First-principles data

| Formula | Space group | Method | Mixing energy relative to Ga4AlAsP4 and Ga4InAsP4 in the Imm2 structure [meV/atom] | Hole effective mass (harmonic mean over directions) [m₀] |
|---|---|---|---|---|
| monoclinic Ga8AlInAs2P8 | C2 | PBEsol | -0.726 | 0.197 |